DFT results

film of FeNi$_3$(111) on TeO$_2$(101) by r²SCAN+rVV10 (remark: this method failed a lab check: work of separation) => work of separation 1.48 J/m²